Computed values

[optB86b-vdW] Au2PbS3 in #9, uniaxial ε_[010] = +1%, ε⊥ = 0: average electron effective mass = 0.34 m0
[DFT (PBEsol)] K2TaNbO6 in Pm: V/N = 12.7 Å3/atom
[PBE+D3(BJ)] VSnTe4 in #156, magnetic moments reversed on every other (10-10) plane: calculated band gap Eg = 0.00 eV
[PBE+D4] S in P3121, +1.6% biaxial strain in the (11-20) plane: wavenumber of the lowest-lying optical phonon at the Brillouin zone centre (negative if imaginary) = 142.4 1/cm
[PET-OMAD-S (machine-learned potential)] CdHgSeTe in I-4m2: V/N = 31.4 Å3/atom
[DFT (PBEsol)] Sn5S9Se, 2D form, isotropic in-plane strain of +3%: directionally averaged hole effective mass (harmonic mean) = 0.474 m0, E_strained − E_unstrained = 17.97 meV per atom, mean in-plane 2D stress (positive = tensile) = 2.359 N/m
[DFT (PBEsol)] Ga3NPAs in #156, constrained to the Al3NPAs lattice: density of states within about 0.2 eV of the Fermi energy = 0.083 states/eV per atom, isotropic shear modulus μ (Hill approximation) = 45.54 GPa, modulus of elasticity (Hill average) = 118.4 GPa, elastic stiffness coefficient c11 = 155.7 GPa, elastic stiffness coefficient c12 = 69.93 GPa, elastic stiffness coefficient c13 = 57.94 GPa
[PET-OMat-S+D3(BJ) (machine-learned potential)] AuInBr4 in #12: V/N = 29.5 Å3/atom
[PET-OMat-S (machine-learned potential)] Cs2PdI6 in I4/mmm: formation energy from the elements = -0.93 eV/atom
[PET-OMat-S (machine-learned potential)] Ti3Nb3SnSb in R3 (remark: without LO-TO splitting): ω_max(Γ) = 250 1/cm
[PBE+SOC] rocksalt hafnium carbide in #225, -1% uniaxial strain parallel to [001]: density of states within about 0.2 eV of the Fermi energy = 0.132 states/eV per atom
[DFT (r2SCAN)] MgHgS2 in #160, under biaxial strain of +1.5% in the (0001) plane: E_strained − E_unstrained = 3.386 meV per atom, average in-plane stress (tensile positive) = 1.508 GPa
[PBE+D3(BJ)] In3GaTe2Se2 in #156, under biaxial strain of +0.8% in the (0001) plane: ε⊥ (normal to the (0001) plane) = -0.560 %
[LAK] PbSnSSe in #123, +1% uniaxial strain parallel to [110]: V/N = 29.0 Å3/atom
[DFT (r2SCAN)] In6Sb5N in #157, under biaxial strain of -3.6% in the (0001) plane, other dimensions fixed: density of states within about 0.4 eV of the Fermi energy = 0.072 states/eV per atom, E_strained − E_unstrained = 34.61 meV per atom, average in-plane stress (tensile positive) = -5.306 GPa
[DFT (PBE)] GdCuAs2 in #129: density of states within about 0.2 eV of the Fermi energy = 0.266 states/eV per atom, max. atomic spin moment ms = 6.923 μB